First-principles data

[harmonic transition-state theory on RPBE//rev-vdW-DF2] reaction Al(N(CH3)2)2I* → Al(N(CH3)2)2* + I* on Al-terminated D023-ZrAl3(110): log10 of the forward rate constant in s⁻¹ (200 °C) = 9.7, log10 of the forward rate constant in s⁻¹ (300 °C) = 10.2, log10 of the forward rate constant in s⁻¹ (400 °C) = 10.6, log10 of the backward rate constant in s⁻¹ (300 °C, per site at unit coverages) = 6.2, log10 of the reaction probability per collision from the gas (300 °C) = 0.0
[rev-vdW-DF2] adsorbed SiH2Cl2 on the silicon-terminated (111) surface of CoSi2 already bearing 3.6 CO per square nanometer, supercell area of 1.12 nm²: net Bader charge on the adsorbate = 0.00 e, work function change on adsorption = -0.35 eV, highest harmonic wavenumber of the adsorbate = 2219 cm-1
[r2SCAN+rVV10//rev-vdW-DF2] the reaction CH2* → CH* + H* on Si/Ti-terminated Ti5Si3(0001) (remark: not checked against measurements; run without spin, with rev-vdW-DF2's change with spin added; the program warned about an electronic state): reaction energy (each species adsorbed separately) = -1.10 eV
[rev-vdW-DF2] supported Mn_3 cluster on NH2- and NH-covered β-Si3N4(10-10) (4.5 and 4.5 per nm², respectively), most favorable adsorption geometry found, cluster unreacted with the surface (remark: the same calculation in r2SCAN+rVV10 missed its lab check; may include a change of the surface itself): binding energy per atom against isolated adatoms (positive if bound) = 0.72 eV, energy to detach one atom as an isolated adatom = 1.33 eV, binding energy per atom against free atoms (positive if bound) = 1.34 eV
[RPBE//rev-vdW-DF2] C–H bond scission in CH* to give C* and H* on Rh(211) at a precoverage of 5.6 C/nm², supercell area of 1.07 nm² (remark: the layer has a lower arrangement that the search missed; the surface itself rearranges; counts from the reactant's rearranged layer): energy of the transition state less that on the clean surface, both relative to the gas = 0.53 eV
[r2SCAN+rVV10] polar orthorhombic (Pca21) ZrO2 with La on 6.25% of the cation sites and compensating vacancies on 1.56% of the O sites, (001) film at -1% biaxial strain, one quasi-random Zr30La2O63 cell, lowest unconstrained path found for polarization reversal in 32 formula units (remark: not checked against measurements): switching barrier = 31.0 meV per formula unit
[r2SCAN] indium gallium oxide (amorphous, 1 In per 1 Ga), O atom (bonded to 3 In and 1 Ga; 3.14 Å from the defect) at an O vacancy (charge 0; the missing O was bonded to 3 In and 1 Ga; nearest metals In at 1.7 Å, In at 2.0 Å, In at 2.4 Å, Ga at 2.4 Å and Ga at 3.4 Å) (remark: such values missed their lab check; a learned potential made the glass; the sign means little, as η is near 1): quadrupole coupling C_Q of ¹⁷O = -3.42 MHz, field-gradient asymmetry η = 0.91
[r2SCAN+rVV10//rev-vdW-DF2] RuCp2 adsorbed on Ru(10-15) precovered with 8.9 O per nm², supercell area of 1.69 nm² (remark: the same calculation in rev-vdW-DF2 missed its lab check on clean surfaces; the layer rearranges into a higher form than its reference, and a lower one may exist; an adsorbate's ring lies on the surface, and has nearly left its metal; the layer has a lower arrangement that the search missed; the search may have missed a lower arrangement of the layer): adsorption energy (negative if bound) = -2.91 eV
[PW6B95-D3(BJ)//ωB97X-D3(BJ)] protolytic elimination of CH4 from SiCl(CH3)(NH2)2 + NH3 to form SiCl(NH2)3 in the gas phase (remark: the same calculation in ωB97M-V missed its lab check on activation energies): activation enthalpy at 298 K (from separated reactants, singlet path) = 153.5 kJ/mol
[HSE06-D3(BJ)//r2SCAN+rVV10] OH-terminated α-cristobalite SiO2(101) with 4.9 OH nm⁻² as single silanols, reaction O-SiHMe2* + NH3 → O-SiMe2(NH2)* + H2 (co-reactant's ligand exchange; following O-H* + SiH2Me2 → O-SiHMe2* + H2; the grafted Si is bonded to one O of the surface), cell area 1.63 nm² (remark: not checked against measurements): adsorption energy before reaction (negative if bound) = -0.74 eV, reaction energy (from the separated reactants to the separated products) = -0.84 eV, reaction energy (from the separated reactants to the adsorbed products, before desorption) = -0.92 eV, desorption energy of the gaseous product = 0.08 eV
[HSE06] O vacancy close to the Si(001)/HfSiO4 interface, 1.2 Å into a-HfSiO4 from interface 2 (lower Si(001)/a-HfSiO4 interface), site bonded to 1 Hf and 1 Si (remark: one site in one model; shallow levels aren't counted): stable charge across the gap of Si = 0.00 e
[r2SCAN+rVV10] Re_3 on clean β-Mo2N(001), most favorable adsorption geometry found, cluster unreacted with the surface (remark: this method missed its lab check; rests on an intact structure that is metastable against reacting with the surface; the slab's magnetism may be an artefact): binding energy per atom against isolated adatoms (positive if bound) = 0.66 eV, energy to detach one atom as an isolated adatom = 1.33 eV, energy per atom relative to the bulk metal = 2.17 eV, binding energy per atom against free atoms (positive if bound) = 5.78 eV
[rev-vdW-DF2] adsorbed RuH2(PF3)4 on the aluminum-terminated (100) surface of RuAl already bearing 4.3 C2H5 per square nanometer, supercell area of 1.61 nm² (remark: an adsorbed state may be short-lived; only a state on top of the layer, and a chemisorbed one may have been missed): net Bader charge on the adsorbate = -0.04 e, work function change on adsorption = 0.04 eV, highest harmonic wavenumber of the adsorbate = 1924 cm-1
[BEEF-vdW + harmonic transition-state theory on rescaled rev-vdW-DF2 geometries and vibrations] outward F diffusion at ScSi(010) (Sc-terminated), axes c < a < b, the most weakly bound atom of an adsorbed layer of 5.2 F atoms/nm² (3 per cell), with the others left on the surface, from its most stable site up to 2.15 Å deep to that on the surface (remark: not checked against measurements; a lower route may have been missed; the saddle leads to a state with another adatom moved): log10 of the rate constant in s⁻¹ (200 °C) = 11.5, log10 of the rate constant in s⁻¹ (300 °C) = 11.7, log10 of the rate constant in s⁻¹ (400 °C) = 11.9
[TASK] nitrogen on the silicon site near the Si3N4/silicon(001) interface, 9.0 Å from interface 2 on the Si side (remark: one site in one model; one charge is only metastable; the same calculation in HSE06 missed its lab check): transition level above valence band of Si (+1/0) = -0.19 eV
[G0W0@ωB97X-D3(BJ)//ωB97X-D3(BJ)] gaseous Sn(NMe2)3, name: tris(dimethylamido)tin (remark: not checked against measurements): binding energy of occupied level 13 (counted from the highest, with levels of like energy grouped) = 16.7 eV, binding energy of occupied level 14 (counted from the highest, with levels of like energy grouped) = 19.7 eV, binding energy of occupied level 15 (counted from the highest, with levels of like energy grouped) = 20.1 eV, binding energy of occupied level 16 (counted from the highest, with levels of like energy grouped) = 22.6 eV, binding energy of occupied level 17 (counted from the highest, with levels of like energy grouped) = 27.0 eV